First-principles data

GGA-PBEsol gives wurtzite aluminum nitride in No. 186 (under +2.25% shear between [1-100] and [0001]) a static dielectric constant ε0 of 8.6. Experimentally, unstrained AlN (P63mc) has a static permittivity of 8.8 (298 K).
GGA-PBEsol gives a 2D sheet of MoSTe (remark: doubtful) an IP of 5.80 eV.